Calculated properties

## In5Zn2Zr4 [P2/m], zinc-site mercury, with 25% mercury
HSE12s results
density of states within about 0.4 eV of the Fermi energy: 0.358 states/eV per atom

## Pt2AuZn6 [C2/m], (010) surface, 5.7 Å film
r2SCAN results
work function φ: 4.51 eV

## In6Pd4Sr [I-42m]
PET-OMat-S (machine-learned potential) results
bulk modulus K: 72 GPa

## CuZr4As [P4/mcc], (101)-oriented surface, 6.2 Å thick
MACE-MPA-0 (machine-learned potential) results
surface energy per unit area: 1.49 J/m2

## Li4BaSrO4 [C2/m]
r2SCAN results
remark: doubtful: it includes the strain energy of another functional's geometry
mixing energy relative to Li2SrO2 and Li2BaO2 in the P-3m1 structure: 12.35 meV atom⁻¹

## PtRh4Mg5 [P4/mmm], (110)-oriented surface, 8.7 Å thick
OFR2 results
remark: doubtful: it includes the strain energy of another functional's geometry
surface energy per unit area: 1.67 J/m2

## Pt7MnSr2P3 [F222]
PBEsol+DMFT results
maximum long-time d-shell magnetic moment in the paramagnetic phase: 4.151 μB
maximum instantaneous local moment of a d shell: 4.223 μB

## Zn2Au2YMg [P-3m1], (11-20)-oriented surface, 4.4 Å thick
HSEsol results
computed band gap: 0.00 eV